First-principles data

Formula  Functional  Remark  Br–H distance in the product (broken bond) [angstrom]  Br–H Mayer bond order in the product (broken bond)  Newly formed Rh–Br bond distance in the product [angstrom]  MBO of the newly formed Rh–Br bond in the product  Newly formed Rh–H bond distance in the product [angstrom]  MBO of the newly formed Rh–H bond in the product
gas-phase reaction of RhCl3 with HBr giving the oxidative-addition product RhHBrCl3  ωB97X-D3(BJ)  a species has a lower, rearranged form  2.90  0.00  2.46  0.62  1.48  0.92